Kr (space group Fm-3m) by HSE06+D3 => calculated density 2.504 g/cc, mean nearest-neighbour distance 4.284 angstrom, unit-cell parameter a 6.058 angstrom, mean bond length between the Kr site and its 12 nearest neighbours 4.284 angstrom [measured: a = 5.71 Å (fcc, 92 K); Kr (fcc, Fm-3m): density 3.07 g/cm³]
Nb6MnIn (space group Pm-3) by LAK => electronic DOS in a window of about ±0.2 eV centered on the Fermi energy 0.595 states/eV per atom
Y6In2CN (space group P4/mmm) by DFT (r2SCAN) => formation energy -0.99 eV per atom
RuCu3Ni5 (space group I-4m2) by PET-OMat-S (machine-learned potential) => minimum optical phonon frequency ω_min at the Γ point (imaginary modes negative) 68.22 cm^-1
Ca2Pd3AgGa4 (space group P-4m2), -1% isotropic strain within the (001) plane by mBEEF => calculated band gap Eg 0.00 eV
Al6BAs7 (space group R3m), +2.25% isotropic strain within the (0001) plane by DFT-PBEsol => strain energy per atom 10.38 meV atom⁻¹, direction-averaged in-plane stress σip (positive for tension) 3.315 GPa
Si2CN4 (space group Aea2), -4.5% isotropic strain within the (010) plane by GLLB-SC (remark: doubtful) => hole eff. mass (directional harmonic avg.) 1.991 m₀
TaWS5 (space group C2/c), P = 3 GPa by DFT (r2SCAN) => unit-cell parameter a 9.996 angstrom, b-axis lattice constant 7.326 angstrom, unit cell dimension c 8.616 angstrom, calculated density 5.986 g/cc, mean nearest-neighbour distance 2.320 angstrom, minimum distance from S to its nearest neighbors 2.297 angstrom